{"compound": "sapphire (Al2O3)", "system": "complex of an Al monovacancy and Ge replacing Al (VAl–GeAl), charge -1, spin 1/2, about C1 symmetry, nucleus: Al with 6 O at 1.84 to 1.99 Å, 1.99 Å from the atom with the most spin", "method": "PBEsol on HSE06 geometries", "remark": "the isotropic part lacks core polarization", "²⁷Al isotropic hyperfine coupling constant [MHz]": -12.6, "axial hyperfine coupling constant b of ²⁷Al with A∥ = a + 2b [MHz]": 0.48}
{"compound": "wurtzite AlN", "space_group": "P63mc", "system": "Si on N's site, charge +1, spin 1, about Cs symmetry, nucleus: Al with 4 N at 1.86 to 2.27 Å and 1 Si at 2.41 Å, 2.41 Å from the atom with the most spin", "method": "DD-PBE0 on HSE06 geometries", "remark": "the isotropic part lacks core polarization", "²⁷Al isotropic hyperfine coupling constant [MHz]": -7.09, "axial hyperfine coupling constant b of ²⁷Al with A∥ = a + 2b [MHz]": 7.06}